First-principles data

rhombohedral lanthanum cobalt manganese oxide was studied in r2SCAN+U fit to orders, mean field, where its TC^MFA (total-energy mapping) equals 355 K.
Ac2CoMnO6 [C2/m] was studied in r2SCAN+U fit to orders, mean field, where its TC^MFA (total-energy mapping) equals 489 K.
Within r2SCAN+U fit to orders, Cs3Co2O5 [P21/m] (transition: Curie) is found to have a TC^MFA (total-energy mapping) of 1111 K, a Curie-Weiss temperature from energy mapping of -1237 K and a spin-wave bandwidth (total-energy mapping method) of 140 meV.
Within r2SCAN+U fit to orders, mean field, Cr2VWO8 [C2/m] (transition: Curie) is found to have a TC^MFA (total-energy mapping) of 149 K.